| compound | case | functional | remark | result |
|---|---|---|---|---|
| AlH<sub>3</sub>(N(CH<sub>3</sub>)<sub>3</sub>) adsorbed on the Rh(111) surface | - | RPBE//rev-vdW-DF2 | the same calculation in rev-vdW-DF2 missed its lab check on binding energies | harmonic free energy of adsorption at 10 Pa (200 °C) -1.54 eV; harmonic free energy of adsorption at 10 Pa (300 °C) -1.28 eV; harmonic free energy of adsorption at 10 Pa (400 °C) -1.02 eV |
| reaction MoH2(cyclo[C(CHCH3)CHCHCHCH])(EtCp)* → MoH2(EtCp)* + cyclo[C(CHCH3)CHCHCHCH]* on Mo(110) | - | rev-vdW-DF2 | this method missed its lab check | activation barrier from the adsorbed reactant 0.23 eV |
| adsorbed Ir(c-CCHCHCHCH)(CO)<sub>2</sub> on Ir(111) | - | r2SCAN+rVV10//rev-vdW-DF2 | the same calculation in rev-vdW-DF2 missed its lab check | formation energy (against Ir(s), CH4(g), H2O(g) and H2(g)) 7.72 eV |
| InGaZnO<sub>4</sub> quenched into the amorphous state at 270 K ps⁻¹ | O atom (bonded to 3 In and 1 Zn at 2.01 to 2.19 Å), non-defective cell, melt-quench realization 3 | LAK on r2SCAN geometries | such values missed their lab check; a learned potential made the glass; the sign means little, as η is near 1 | quadrupole coupling C_Q of ¹⁷O -2.40 MHz |